We ran DD-PBE0 on HSE06 geometries on interstitial Ir in Si (charge 0, spin 1/2, about Cs symmetry, nucleus: Ir with 6 Si at 2.33 to 2.44 Å, part of the defect, 2.33 Å from the atom with the most spin) (remark: transition-metal guests' couplings missed their lab check; much of the isotropic part may be the PAW potential's error; the PAW potential made test molecules' isotropic parts too large; the orbital term is left out, and may be large; the isotropic part lacks core polarization) and found that its isotropic ¹⁹³Ir hyperfine coupling a is -29.6 MHz.